First-principles data

Ca₃Sc₂O₆ (calcium scandium oxide) (#139) was studied in HSE06, where its calculated min. direct gap equals 4.420 eV.
AsOF (#4) (+1% (010) biaxial strain) was studied in rev-vdW-DF2, where its calculated min. direct gap equals 4.323 eV.
Within HSE06+D3(BJ), C6H3Cl2NO2 (P21/m) (at 2 GPa) is found to have a calculated min. direct gap of 3.343 eV.
Cs₃TaO₄ (cesium tantalum oxide) (#44) was studied in LDA, where its calculated min. direct gap equals 3.091 eV.
RbLiSe (rubidium lithium selenide) (#129) (-1.2% strain applied along the [100] axis) was studied in r2SCAN+D3(BJ), where its calculated min. direct gap equals 3.128 eV.
Experiment gives Cu2ZnSiSe4 (wurtz-stannite, Pmn21) at ambient pressure a smallest direct gap of 2.35 eV (300 K). copper zinc silicon selenide (#31) (1 GPa) was studied in HSE12, where its calculated min. direct gap equals 2.131 eV and its median optical transition energy E_med equals 6.559 eV.
Within GLLB-SC, SiHI₃ (#173) (2 GPa) is found to have a calculated min. direct gap of 5.197 eV.
Within LDA, Y₄Bi₂Se₉ (yttrium bismuth selenide) (#2) is found to have a calculated min. direct gap of 1.782 eV.
Within HSE06, HgAl₄As₄S (#160) is found to have a calculated min. direct gap of 2.049 eV.
Within r2SCAN, AgGaSe₂O₈ (#12) (uniaxially strained by +3.6% along [001], zero transverse strain) is found to have a calculated min. direct gap of 1.934 eV.
Within r2SCAN+rVV10, Ca2BaI6 (P-31m) (at 1 GPa) is found to have a calculated min. direct gap of 4.087 eV.
Within HSE06, ordered Ta₁.₅Nb₀.₅O₃ (#2) (+1.2% strain applied along the [100] axis) is found to have a calculated min. direct gap of 1.028 eV.
Within HSE06, PbZnSSe (#160) is found to have a calculated min. direct gap of 1.660 eV.
Rb2SiH6 (Fm-3m) (on the lattice of Cs2SiH6) was studied in DD-r2SCANH, where its calculated min. direct gap equals 4.821 eV.
sulfuric anhydride (#14) was studied in rev-vdW-DF2, where its calculated min. direct gap equals 5.137 eV.
As measured, PbSe (rocksalt, Fm-3m) has a smallest direct gap of 0.29 eV (300 K, direct). Within GW (G0W0@HSE06), lead(II) selenide (#217) is found to have a calculated min. direct gap of 3.471 eV and a median optical transition energy E_med of 6.028 eV.